Computed values

Within r2SCAN molecular dynamics, one impact of a neutral 8 eV He atom on pristine W(100) (incident along the normal, on a line that passes 0.70 Å from W at the top and 1.64 Å from W 1.5 Å below the top, slab at 0 K) (remark: not checked against measurements; one trajectory, not a mean) is found to have a number of target bonds broken and not re-formed of 0.00.
One impact of a neutral 50 eV Ar atom on silicon (100) (clean p(2×2) buckled-dimer starting surface, added fluorine coverage 13.5 nm⁻²) (incident at 75° from the normal, on a line that passes 1.42 Å from F 0.9 Å above the top and 1.69 Å from F 0.3 Å above the top, slab at 0 K) was studied in r2SCAN molecular dynamics (remark: not checked against measurements; one trajectory, not a mean), where its number of target bonds broken and not re-formed equals 0.00.
Within r2SCAN molecular dynamics, one impact of a neutral 30 eV Ar atom on graphite(0001) (incident along the normal, aimed at a point 0.1 Å from the highest C atom, on a line that passes 0.10 Å from C at the top and 1.36 Å from C at the top, slab at 0 K) (remark: not checked against measurements; one trajectory, not a mean) is found to have a number of target bonds broken and not re-formed of 0.00.
Within r2SCAN molecular dynamics, one impact of a neutral 6.8 eV Xe atom on pristine Pt(111) (incident at 30° from the normal, on a line that passes 1.34 Å from Pt at the top and 1.09 Å from Pt at the top, slab at 0 K) (remark: not checked against measurements; one trajectory, not a mean) is found to have a number of target bonds broken and not re-formed of 0.00.
One impact of a neutral 5 eV O atom on clean (-111) surface of monoclinic HfO2 (incident along the normal, aimed at a point 0.1 Å from the highest Hf atom, on a line that passes 1.69 Å from O at the top and 0.10 Å from Hf 0.9 Å below the top, slab at 0 K) was studied in PBEsol molecular dynamics (remark: not checked against measurements; one trajectory, not a mean), where its number of target bonds broken and not re-formed equals 0.00.
One impact of a neutral 35 eV Ar atom on rearranged form of amorphous SiO2 with F (incident along the normal, on a line that passes 0.56 Å from F 1.4 Å below the top and 0.92 Å from Si 2.3 Å below the top, slab at 0 K) was studied in r2SCAN molecular dynamics (remark: not checked against measurements; one trajectory, not a mean; a learned potential made the glass), where its number of the slab's bonds left broken (between the atoms that remain, after relaxing) equals 4 and its number of new bonds in the slab (between the atoms that remain, after relaxing) equals 5.
One impact of a neutral 35 eV Ar atom on pristine Cu(111) (incident along the normal, on a line that passes 0.71 Å from Cu at the top and 1.90 Å from Cu at the top, slab at 0 K) was studied in r2SCAN molecular dynamics (remark: not checked against measurements; a longer run might end differently; one trajectory, not a mean), where its number of target bonds broken and not re-formed equals 0.00.